## polar orthorhombic (Pca21) HfO2 with Sc on 6.25% of the cation sites and compensating vacancies on 1.56% of the O sites, (001) film at -1% biaxial strain, one quasi-random Hf30Sc2O63 cell, single domain, axis 1 the long one and 3 along the polarization as counted from fluorite
PBEsol results
remark: not checked against measurements
elastic constant C11: 413 GPa
elastic constant C22: 394 GPa
elastic constant C33: 404 GPa
elastic constant C23: 140 GPa
elastic constant C13: 131 GPa
elastic constant C12: 174 GPa